DFT results

We ran r2SCAN on H diffusion along the Σ5 (310)[001] symmetric tilt grain boundary in fcc Cu (remark: this method missed its lab check) and found that its substitutional H energy relative to the most stable H site there is 0.56 eV and its energy penalty for interstitial occupancy by H relative to its most stable state there is 0.00 eV.
We ran r2SCAN on H diffusion along the coincidence interface of Ir(111) with β-Si3N4(0001) (matched at 25:3 surface cells, rotated by 30°, Si3N4 strained by 3.2% and 3.2%) (remark: this method missed its lab check; an idealized interface) and found that its substitutional H energy relative to the most stable H site there is 1.24 eV.